(-111)-oriented monoclinic HfO2 after surface hydroxylation (2.3 × 10¹⁴ terminal and 2.3 × 10¹⁴ bridging OH groups/cm²), Hf atom (bonded to 4 O, and to 2 O of the surface) of intact adsorbed Hf(OiPr)4, surface coverage 0.57 nm⁻² / r²SCAN ΔSCF on r²SCAN+rVV10 geometries (remark: its lab check passed, but had no case like this; less sure for a transition metal in a compound) / core-level Hf 4f7/2 binding-energy shift (relative to the substrate's own line): -0.23 eV / initial-state part of the Hf 4f7/2 shift (relative to the substrate's own line): -0.52 eV / final-state (screening) part of the Hf 4f7/2 shift (relative to the substrate's own line): 0.29 eV